With RPBE//rev-vdW-DF2, we obtain for the reaction Ir(acac)3* + O* → Ir(CH3C(O)CC(CH3)O)(acac)2* + OH* on Ir(211) (acac: acetylacetonate) an activation energy relative to the separately adsorbed reactants of 1.21 eV.

Calculations on the reaction CH₃C(CH)O* + O* → CH₃C(C)O* + OH* on the Mo(321) surface with RPBE//rev-vdW-DF2 yield an activation energy relative to the separately adsorbed reactants of 1.49 eV.

With r²SCAN+rVV10//rev-vdW-DF2, we obtain for the reaction Ru(acac)2(CO)2* + H* → Ru(acac)(CO)2* + Hacac* on Ru(10-15) (Hacac: acetylacetone (enol), acac: acetylacetonate) (remark: the same calculation in rev-vdW-DF2 missed its lab check; a lower path, on which other bonds change too, may exist; only an estimate, as no saddle converged) an activation energy relative to the separately adsorbed reactants of 0.68 eV.

Calculations on the step Rh(CH₂CHCH₂)₃* + O* → Rh(CH₂CHCH₂)₂(CH₂CHCH)* + OH* on Rh(111) with a preadsorbed O coverage of 5.1 nm⁻² (supercell area of 1.57 nm²) with rev-vdW-DF2 (remark: this method missed its lab check on clean surfaces' barriers) yield an activation energy relative to the separately adsorbed reactants of 0.69 eV.

With r²SCAN+rVV10//rev-vdW-DF2, we obtain for the reaction Al(CH₃)₃* + ScBr₃* → Al(CH₃)₃Br* + ScBr₂* on the Al/Sc-terminated Al₃Sc(111) surface (remark: the same calculation in rev-vdW-DF2 missed its lab check; the saddle is only one stage's, and another may be higher; DFT didn't follow the whole path; the top lies below the separated reactants or products) an activation energy relative to the separately adsorbed reactants of 0.77 eV.

Calculations on the reaction Mo(OH)* + H* → Mo* + H2O* on Si-terminated hexagonal MoSi2(10-11) with optB88-vdW//rev-vdW-DF2 (remark: the same calculation in rev-vdW-DF2 missed its lab check; the saddle is only one stage's, and another may be higher; DFT didn't follow the whole path) yield an activation energy relative to the separately adsorbed reactants of 1.90 eV.

With optB88-vdW//rev-vdW-DF2, we obtain for the reaction TiBr4* + Si* → TiBr3* + SiBr* on Si-terminated C49-TiSi2(021) (axes a < c < b) (remark: the same calculation in rev-vdW-DF2 missed its lab check; the path may rise further; only an estimate, as no saddle converged) an activation energy relative to the separately adsorbed reactants of 0.27 eV.

Calculations on WOCl₄* + SiH₃* → WOCl₃* + SiH₃Cl* on W(110) with optB88-vdW//rev-vdW-DF2 (remark: the same calculation in rev-vdW-DF2 missed its lab check) yield an activation energy relative to the separately adsorbed reactants of 0.66 eV.

With rev-vdW-DF2, we obtain for the reaction NH3* + I* → NH2* + HI* on Al/Ir-terminated IrAl(110) (remark: this method missed its lab check) an activation energy relative to the separately adsorbed reactants of 1.72 eV.

With RPBE//rev-vdW-DF2, we obtain for the surface reaction RhCl₃(ads) + H(ads) → RhCl₂(ads) + HCl(ads) on Al/Rh-terminated RhAl(110) (remark: only an estimate, as no saddle converged) an activation energy relative to the separately adsorbed reactants of 0.37 eV.

With rev-vdW-DF2, we obtain for the reaction CHCHCHCHCHO* + O* → CCHCHCHCHO* + OH* on the Ni(111) surface (remark: this method missed its lab check) an activation energy relative to the separately adsorbed reactants of 1.33 eV.

With RPBE//rev-vdW-DF2, we obtain for the reaction CH2C(O)CHNCH* + O* → CH2C(O)CHNC* + OH* on Cu(111) an activation energy relative to the separately adsorbed reactants of 0.29 eV.

With RPBE//rev-vdW-DF2, we obtain for Ta(CH₃)₃Cl₂(a) + H(a) → Ta(CH₃)₃Cl(a) + HCl(a) on Al₃Ta(110) (Al-terminated) (remark: an adsorbed state has a lower form, perhaps behind a barrier; only an estimate, as no saddle converged) an activation energy relative to the separately adsorbed reactants of 1.07 eV.

With r²SCAN+rVV10//rev-vdW-DF2, we obtain for the elementary step AlH(CH₃)₂Cl* + RuCl₃* → Ru(CH₃)Cl₃* + AlH(CH₃)Cl* on Al-terminated RuAl(100) (remark: the same calculation in rev-vdW-DF2 missed its lab check; a bond is so stretched that an adsorbate may be little more than its pieces; the barrier may be too low, as DFT didn't follow the whole path; a lower minimum lies just before the saddle) an activation energy relative to the separately adsorbed reactants of 0.27 eV.

With r²SCAN+rVV10//rev-vdW-DF2, we obtain for SiH₄* + F* → SiH₃* + HF* on the Si-terminated IrSi(011) surface (b < a < c) (remark: the same calculation in rev-vdW-DF2 missed its lab check) an activation energy relative to the separately adsorbed reactants of 1.76 eV.

Calculations on the reaction AlI₃* + CoCl₂* → AlClI₃* + CoCl* on the Al/Co-terminated CoAl(110) surface with RPBE//rev-vdW-DF2 (remark: an adsorbate has partly split; close to its periodic image, so may depend on the cell's size; only an estimate, as no saddle converged) yield an activation energy relative to the separately adsorbed reactants of 0.68 eV.

With optB88-vdW//rev-vdW-DF2, we obtain for Si₂H₆(a) + Cl(a) → SiH₃SiH₂(a) + HCl(a) on Mo₃Si(110) (Si-terminated) (remark: the same calculation in rev-vdW-DF2 missed its lab check; an adsorbate has partly split) an activation energy relative to the separately adsorbed reactants of 0.59 eV.